Computed values

At the transition-state theory on ωB97M-V//r2SCAN+rVV10 level, the reaction Hf(NMe2)4 → HfC8H24N4(H)* (in which the surface's O-H bond parts, with what it took from the surface in brackets; Hf(NMe2)4 = tetrakis(dimethylamido)hafnium) at a full inhibitor layer of 1,2-ethanedithiol (bound by ethanedithiol + OH* → C2H5S2* + H2O; 3.3 per nm²) on OH-terminated amorphous HfO2 (6.7 OH nm⁻²) (1.19 nm² slab cell, gas phase at 10 Pa) (remark: not checked against measurements; one patch of a glass that a learned potential made; other bonds change too; the product can fall back, so it assumes a further step that takes 1 s; with estimated vibrations) shows a log10 of the net rate per site in s⁻¹ at 150 °C, for this reaction in the absence of competing ones of -7.3, a log10 of the net rate per site in s⁻¹ at 250 °C, for this reaction in the absence of competing ones of -9.9 and a log10 of the net rate per site in s⁻¹ at 350 °C, for this reaction in the absence of competing ones of -11.6.
According to transition-state theory on rev-vdW-DF2//r2SCAN+rVV10, the reaction O-H* + MoCl5 → O-MoCl4* + HCl at a full inhibitor layer of phenol (bound by phenol + OH* → C6H5O* + H2O; 4.1 per nm²), less one molecule per cell, on OH-terminated amorphous SiO2 (4.1 OH nm⁻²) (1.45 nm² slab cell, gas phase at 10 Pa) (remark: not checked against measurements; one patch of a glass that a learned potential made; the slab has a lower form; with estimated vibrations) has a log10 of the rate constant from the adsorbed state in s⁻¹ at 400 °C of -5.1.
At the RPBE//r2SCAN+rVV10 level, bis(acetylacetonato)dioxomolybdenum adsorbed on TiN(111) terminated by a full O overlayer where the next N plane would sit, with one H per three O (1.62 nm² surface unit cell) (remark: not checked against measurements; includes a rearrangement of the surface) shows an energy of molecular adsorption, with negative values meaning bound of -0.07 eV.
According to transition-state theory on r2SCAN+rVV10, WF6 adsorbed on a full inhibitor layer of bis(dimethylamino)dimethylsilane (bound by SiMe2(NMe2)2 → SiC4H12N* + C2H6N*; 1.3 per nm²) on clean W(110) (1.48 nm² surface unit cell) (remark: not checked against measurements; the inhibitors move aside, over an unknown barrier; with estimated vibrations) has an activation energy for molecular desorption from the Arrhenius equation at 400 °C of 1.17 eV, a lg(A/s⁻¹) for desorption of the undissociated molecule, T = 400 °C of 17.7, a log10 k_des (k_des in s⁻¹) for desorption of the intact molecule at 250 °C of 6.4, a log10 k_des (k_des in s⁻¹) for desorption of the intact molecule at 400 °C of 9.0 and a log10 k_des (k_des in s⁻¹) for desorption of the intact molecule at 550 °C of 10.5.
At the rev-vdW-DF2//r2SCAN+rVV10 level, the reaction Ir(acac)3 → C15H20IrO6* + H* (by C-H scission; Ir(acac)3 = tris(acetylacetonato)iridium) on clean Ru(0001) (1.57 nm² surface unit cell) (remark: not checked against measurements) shows a ΔE, separated reactants → adsorbed products, annealed surface of -3.22 eV.
According to transition-state theory on r2SCAN+rVV10, bis(ethylcyclopentadienyl)ruthenium adsorbed on bare Cu(110) (1.08 nm² cell) (remark: crowded by its periodic images) has an activation energy for molecular desorption from the Arrhenius equation at 250 °C of 1.26 eV, a lg(A/s⁻¹) for desorption of the undissociated molecule, T = 250 °C of 17.1, a log10 k_des (k_des in s⁻¹) for desorption of the intact molecule at 150 °C of 2.1, a log10 k_des (k_des in s⁻¹) for desorption of the intact molecule at 250 °C of 5.0, a log10 k_des (k_des in s⁻¹) for desorption of the intact molecule at 350 °C of 6.9 and a log10 k_des (k_des in s⁻¹) for desorption of the intact molecule at 450 °C of 8.3.